Q: What does r²SCAN+rVV10 give for SiMe2(NMe2)2 adsorbed on hydroxylated monoclinic HfO2(-111), with 2.3 terminal OH, 2.3 bridging OH and 2.3 H2O per nm² (coverage 0.76 per nm², intact)?
A: The shortest interfacial H-Hf bond, adsorbate H to substrate Hf is 2.43 Å, the d$_{min}$(H···N) for O-H···N hydrogen bonds donated by the surface is 1.85 Å, the largest-magnitude change in Si-N bond length on adsorption (signed) is 0.038 Å, the largest-magnitude change in C-N bond length on adsorption (signed) is 0.017 Å and the largest-magnitude change in Si-C bond length on adsorption (signed) is -0.014 Å.